Calculated properties

r²SCAN+SOC predicts that holes in the valence band of trigonal Bi₄GeTe₆S [P-3m1] (remark: The undoped crystal's own electrons and holes change the coefficient by 10 μV/K or more up to 10¹⁹ per cm³ at 300 K, up to 10²⁰ at 600 K and up to 10²⁰ at 900 K, and the second set's often at heavier doping and lower temperature too. Those values, of which some even have their sign reversed, hang on the gap, and on giving electrons and holes the same relaxation time. r2SCAN can close a real gap. HSE06 gives these bands a gap of 0.06 eV) has a S at carrier concentration 1e+18 cm⁻³ and T = 300 K of 11 μV K⁻¹ and a S at carrier concentration 1e+21 cm⁻³ and T = 300 K of 0 μV K⁻¹.

r²SCAN+rVV10 predicts that orthorhombic cesium mercury sulfide (Cs₂HgS₂) [Pbam] has an electric field gradient Vzz at Hg of -79.2 ×10²¹ V/m² and an asymmetry parameter η of the Hg EFG tensor of 0.00.